DFT results

1. zinc-blende GeSi, Ag incorporated on the Ge sublattice (Ag_Ge): DFT (r2SCAN) closest silver–silicon distance, charge state 0 2.38 Å, displacement of Ag from the lattice site in charge state 0 0.09 Å, closest silver–silicon distance, charge state -1 2.36 Å, displacement of Ag from the lattice site in charge state -1 0.05 Å, closest silver–silicon distance, charge state -2 2.35 Å, displacement of Ag from the lattice site in charge state -2 0.02 Å